{"formula": "Mo3Sb7", "sg": "Im-3m", "xc": "vdW-DF2", "spin moment of Mo [μB]": 0.00}
{"formula": "Mo2N", "sg": "I41/amd", "xc": "BLYP", "spin moment of Mo [μB]": 0.00}
{"formula": "MoF5", "sg": "C2/m", "xc": "DFT (r2SCAN)", "spin moment of Mo [μB]": 0.47}
{"formula": "GaMo4S8", "sg": "F-43m", "xc": "vdW-DF-cx", "spin moment of Mo [μB]": 0.15}
{"formula": "MoBr3", "sg": "Pmmn", "xc": "RPBE", "remark": "it relaxed far from the starting structure", "spin moment of Mo [μB]": 1.72}
{"formula": "Mo2S3", "sg": "P21/m", "xc": "BEEF-vdW", "spin moment of Mo [μB]": 0.00}
{"formula": "red bronze KMo3O9", "xc": "DFT-PBEsol", "spin moment of Mo [μB]": 0.00}
{"formula": "Ge3Mo5", "sg": "P63/mcm, no. 193", "xc": "LAK", "spin moment of Mo [μB]": 0.51}
{"formula": "delta3-molybdenum mononitride", "xc": "BLYP", "spin moment of Mo [μB]": 0.00}
{"formula": "MoI2", "sg": "Cmce", "xc": "MS2", "spin moment of Mo [μB]": 0.00}